Simulation summary

HSEsol predicts that wolframite-type NiWO₄ (001) (9.8 Å thick film) (remark: not the ground state) has a conduction band minimum below the vacuum level of 4.76 eV.